First-principles data

crystal & space group & case & method & remark & result \\
\hline
L21 Pd$_{2}$SnY & - & - & DFT (PBEsol) & - & magnetic moment 0.00 μB per atom \\
Ag$_{5}$Mg$_{2}$Sn & No. 55 & (010) facet & r2SCAN meta-GGA & - & surface energy 0.79 J/m2 \\
BiNiSe & No. 198 & (100) facet & the study of adsorption in HSE06 (starting from r²SCAN's structures) & - & adsorption energy E$_{ads}$ of H at the HSE06 level 0.119 eV; E$_{ads}$ of CO (HSE06) -0.49 eV; atomic hydrogen adsorption energy minus CO adsorption energy with the HSE06 hybrid functional 0.61 eV \\
Cu$_{4}$MnPd$_{3}$ & No. 123 & (112) facet, slab: large & r2SCAN meta-GGA & - & meta-GGA (r2SCAN) adsorption energy for *F -0.864 eV \\
Ta2MnAl3 & P63/mmc & - & r²SCAN+rVV10 & - & V/N 15.1 Å3/atom \\
Ni$_{5}$RuSc$_{6}$ & No. 65 & (010) facet & r2SCAN meta-GGA & on (010), next to Ni and Sc & E$_{FS}$(H$_{2}$S dissociation, adjacent fragments, r²SCAN) -2.93 eV \\
SeSi$_{2}$ & No. 13 & - & r2SCAN meta-GGA & - & V/N 22.9 Å3/atom \\
Ba$_{5}$Ga$_{6}$O$_{14}$ & No. 36 & F$_{\mathrm{i}}$ defect & r2SCAN meta-GGA & - & F–host binding energy for a single guest atom 1.63 eV; relaxation volume Ω$_{rel}$ of an interstitial fluorine atom -1.6 Å³; total magnetic moment of the cell with one extra F atom relative to the pristine cell 1 μ_B \\
Mo$_{4}$Nb$_{2}$W$_{3}$ & No. 139 & (105) facet & r2SCAN meta-GGA & - & vacuum work function 4.20 eV \\
Cl$_{40}$SnTl$_{24}$Zn$_{7}$ & No. 8 & nonmagnetic calculation & HSEsol & - & formation enthalpy -1.13 eV/atom \\
CuHfMnS$_{4}$ & No. 74 & - & r2SCAN meta-GGA & - & density ρ 5.29 g/cm^3; energy above the lowest-energy combination of other phases 2 meV/atom; crystal binding energy relative to isolated atoms 4.79 eV/atom; density of states at the Fermi level 0.08 per eV per atom \\
K2NiF4-type calcium orthogermanate & - & Cu$_{\mathrm{Ca}}$ defect & the study of a defect (r²SCAN, against HSE06's band edges) & - & mid-gap defect formation energy in the most favourable chemical-potential limit 1.32 eV \\
orthorhombic calcium bismuth tantalate & - & - & r2SCAN meta-GGA & - & formation enthalpy -2.61 eV/atom \\
RuNbO4 & C2/m & (201) surface, slab: large & r2SCAN meta-GGA & - & meta-GGA (r2SCAN) adsorption energy for *F -0.75 eV \\
Mg$_{4}$PdY & No. 51 & Pd$_{\mathrm{i}}$ defect & r2SCAN meta-GGA & - & Pd–host binding energy for a single guest atom 1.00 eV; relaxation volume Ω$_{rel}$ of an interstitial palladium atom 12.3 Å³; total magnetic moment of the cell with one extra Pd atom relative to the pristine cell 0.00 μ_B \\
CaO$_{3}$ & No. 41 & Li$_{\mathrm{Ca}}$ defect & the study of a defect (r²SCAN, against HSE06's band edges, with one trapped carrier's self-interaction removed) & - & mid-gap defect formation energy in the most favourable chemical-potential limit -0.53 eV; ΔH$_{f}$ of the defect at E$_{F}$ = E$_{VBM}$ + E$_{g}$/2 on its energetically preferred site, in its most favorable growth limit -0.53 eV \\